First-principles data

We ran B3LYP-D4/C-PCM on the second intermediate in the aqueous cleavage of the Ti-N bond of Ti(OOH)(OH)2-NHTi(OH)3 (a cluster model of titanium nitride in peroxide) by HF2⁻ (3 further explicit waters, etchant at 1 mol/L, a path on which the metal first binds the new group; at this point: with the bond whole and a new group other than water on the metal) and found that its interatomic distance r(Ti-N) for the bond to the departing group is 2.239 angstrom.